At the r2SCAN+rVV10 level, the In4HgP4S (11-20) surface (R3m) (In4HgP4S termination above In4HgP4S, from the bulk band edges) shows a VBM depth below vacuum of 5.49 eV. According to DFT-r2SCAN, a dilute substitutional zirconium impurity at the molybdenum site in orthorhombic dimolybdenum carbide has an enthalpy of solution at saturation of 0.67 eV and a volume change of the host lattice of 5.1 Å³ per solute atom. At the DFT-r2SCAN level, the InSc3O (1 1 1) surface (Pm-3m) (a half layer of O termination above Sc3In) shows a direction-averaged surface stress (tensile positive) of 0.7 N/m. At the DFT-HSE06 level, interstitial fluorine in YSeO3F (P21/m) shows a (+1/-1) charge transition level above the VBM of 1.16 eV and a (+1/-1) charge transition level below the CBM of 4.34 eV.